Calculated properties

Task: estimate the PET-OMat-S (machine-learned potential) result for Ca₄MgIn₃ (space group R3̄m, rhombohedral).
Answer: incompressibility 32 GPa

Q: What does r2SCAN meta-GGA give for Cr substituting for Ge in alpha-GeTe (space group R3m) (3.7% Cr)?
A: The net spin magnetization integrated over the cell is 4 μ_B and the largest local spin magnetic moment μ_spin is 3.963 μ_B.